Simulation summary

Crystal  Space group  Functional  Onset of strong absorption (10 per μm) [eV]  Reflectance at 589 nm [%]  Refractive index at 589 nm  Extinction coefficient at 589 nm  Refractive index at 193 nm  Extinction coefficient at 193 nm
NaSbSe2  C2/m  TASK  2.311  33.92  3.778  0.201  0.877  1.951
Ca8BiSbTe4Br2  C222  DFT-r2SCAN  2.339  25.50  3.020  0.234  1.655  1.845
Mg4SeO3  Pm-3m  DFT-HSE06  5.818  9.941  1.921  0.000  2.457  0.220
WMoS2Te2  Pm  r2SCAN+rVV10  1.592  41.97  4.357  1.156  1.610  2.165